Computed values

[GGA-PBEsol] PtNi2(001) surface (space group I41/amd, No. 141), 22.0 Å thick film: magnetization M = 0.6 μB/atom
[GGA-PBEsol] V2FePt3(010) surface (space group Cmmm, No. 65), 17.0 Å thick film (remark: not the ground state; doubtful): magnetization M = 0.2 μB/atom
[GGA-PBEsol] CoNi2, slab cut parallel to the (0001) plane, approximately 12 Å thick, {111} in cubic notation: magnetization M = 1.0 μB/atom
[PBEsol+U] orthorhombic YCrO3(001) surface, 7.8 Å thick film (remark: not the ground state): magnetization M = 0.6 μB/atom
[HISS] Rb2NaMnF6(100) surface (space group I4/mmm, No. 139), 11.7 Å thick film: magnetization M = 0.4 μB/atom
[r²SCAN] Fe5Ir(100) surface (space group Cmmm, No. 65), 6.1 Å thick film: magnetization M = 2.5 μB/atom
[r2SCAN+rVV10] Pt6Ni5P (space group Immm): magnetization M = 0.5 μB/atom
[GGA-PBEsol] Co2RuPdCu3 (space group Fmm2, No. 42): magnetization M = 0.3 μB/atom
[HSE] Fe2P2O7(010) surface (space group P21/c, No. 14), 14.7 Å thick film: magnetization M = 0.7 μB/atom
[HSE] Mn4CuAl5(110) surface (space group P4/mmm, No. 123), 5.8 Å thick film: magnetization M = 1.4 μB/atom
[r²SCAN] RbSmC2O6(001) surface (space group C2/c, No. 15), 13.3 Å thick film: magnetization M = 0.5 μB/atom
[r²SCAN] zircon-type HoVO4: magnetization M = 0.7 μB/atom
[GGA-PBEsol] Ag2CrO2, (10-10) film, about 10 Å thick, with Au for the outermost Ag: magnetization M = 0.5 μB/atom
[r²SCAN] Ta2MoMn(110) surface (space group P4/mmm, No. 123), 4.4 Å thick film: magnetization M = 0.7 μB/atom
[GGA-PBEsol] Pt5Ni4Cu (space group P4/mmm, No. 123): magnetization M = 0.4 μB/atom
[r²SCAN] Cr3Pt2Au3 (space group Cmmm, No. 65) (remark: not the ground state): magnetization M = 1.6 μB/atom